Calculated properties

| crystal | system | method | remark | transition-state destabilization relative to the clean surface, both energies referenced to the gas (positive = less stable) [eV] |
|---|---|---|---|---|
| dissociation of adsorbed CH3CH2I into CH2CH2I* and H* on Rh(111) bearing 1.3 hexafluoroacetylacetonate per nm² | 1.57 nm² cell, hfac: hexafluoroacetylacetonate | r²SCAN+rVV10//rev-vdW-DF2 | the same calculation in rev-vdW-DF2 missed its lab check on clean surfaces' barriers; the slab's lower magnetic state isn't used; the clean surface's cell may differ in width; further bonds break past the saddle | 0.29 |
| the reaction (CH3)2NNH2* → CH3N(CH2)NH2* + H* on Ru(0001) precovered with 5.9 CH3 per nm² | 1.02 nm² cell | RPBE//rev-vdW-DF2 | - | 0.98 |
| reaction Mo((CH3)3CN)2Cl2* → Mo((CH3)3CN)2Cl* + Cl* on Mo(110) precovered with 6.8 Cl per nm² | slab area 1.75 × 10⁻¹⁴ cm² per cell | rev-vdW-DF2 | this method missed its lab check on clean surfaces' barriers; an earlier saddle may be higher; the clean surface's value is doubtful | 3.75 |